First-principles data

crystal	symmetry	case	functional	result
Hg1 Pb2 Te4 Zn1	Cmmm	-	r2SCAN	formation enthalpy -0.29 eV per atom
S6 Se1 Sn4 Te1	Pm	at the lattice parameters of W4S6TeSe	r2SCAN+rVV10	electronic DOS in a window of about ±0.4 eV centered on the Fermi energy 0.327 states/eV per atom